Simulation summary

Calculations on FeSn [C2/m] with DFT-r2SCAN yield a shear modulus G of 49.0 GPa, a Young's modulus of elasticity of 123 GPa, a Poisson's ratio (μ) of 0.26, a mass density of 8.12 g/cm3, a bulk modulus of elasticity of 85.0 GPa and a universal anisotropy index (5G_V/G_R + K_V/K_R − 6) of 0.35. With DFT-r2SCAN, we obtain for Y₄Ir₇Si₆ [Im3̄m] a density of states at the Fermi energy of 0.37 per eV per atom. With r2SCAN+rVV10, we obtain for BaPdBi₂ [Cmmm] a shear modulus G of 19.7 GPa, a Young's modulus of elasticity of 52.5 GPa, a Poisson's ratio (μ) of 0.33, a mass density of 8.98 g/cm3, a bulk modulus of elasticity of 50.6 GPa and a universal anisotropy index (5G_V/G_R + K_V/K_R − 6) of 4.1. Calculations on Ca2MnPt4Ge3 [P-4m2] with DFT-r2SCAN yield a DOS at E_F with SOC of 0.52 per eV per atom. With r2SCAN+rVV10, we obtain for Cs₇O₂Br₃ [I4/mmm] an EFG V_zz (O) of 0.53 ×10²¹ V/m², a quadrupole asymmetry parameter for oxygen of 0.00, an absolute value of the nuclear quadrupole coupling constant of oxygen of 0.329 MHz and a highest-frequency O NQR line of 0.099 MHz. With r2SCAN+rVV10, we obtain for RbSb₂F₇ [P2₁/c] an elastic constant C44 of 17.5 GPa, an elastic constant C55 of 6.0 GPa, an elastic constant C66 of 14.9 GPa, an elastic constant C15 of 5.2 GPa, an elastic constant C25 of 4.0 GPa and an elastic constant C35 of -1.5 GPa. Calculations on ScZr₃C₂Te₂ [P3m1] with DFT-r2SCAN yield an avg. Bader vol. (Sc) of 10.7 Å^3, an avg. Bader vol. (Zr) of 13.7 Å^3, an avg. Bader vol. (C) of 17.0 Å^3 and an avg. Bader vol. (Te) of 29.9 Å^3. Calculations on MgHfPd₆ [P4/mmm] with DFT-r2SCAN yield a plasma frequency of 4.88 eV, a v_F,rms of 4.65 ×10⁵ m/s, a ρλ of 11.5 ×10⁻¹⁶ Ω m², a minimum plasma frequency of 4.33 eV, an ω_p,max of 5.13 eV and a ρλ along the most favorable axis of 10.9 ×10⁻¹⁶ Ω m². With DFT-r2SCAN, we obtain for Hf2Co2Ga [Immm] a color coordinate L* of 77, a colour parameter a* of 2, a b* coordinate in CIELAB colour space of 3 and a C*_ab of 3. With DFT-r2SCAN, we obtain for LaMgB5O10 [P21/c] an avg. Bader vol. (La) of 17.3 Å^3, an avg. Bader vol. (Mg) of 5.0 Å^3, an avg. Bader vol. (B) of 1.3 Å^3 and an avg. Bader vol. (O) of 13.0 Å^3. With DFT-r2SCAN, we obtain for Rb4AgCd3F12 [Im-3m] a Rb 4p PDOS per atom integrated over occupied states of 6.0, a VBM-referenced center of mass of the occupied Rb 4p partial DOS of -9.23 eV, an Ag 4d PDOS per atom integrated over occupied states of 9.3, a VBM-referenced center of mass of the occupied Ag 4d partial DOS of -2.81 eV, a Cd 4d PDOS per atom integrated over occupied states of 9.9 and a VBM-referenced center of mass of the occupied Cd 4d partial DOS of -6.35 eV. With r2SCAN+rVV10, we obtain for Rb₃DyBi₂Te₆ [C2/m] a formation enthalpy of -1.0 eV atom⁻¹.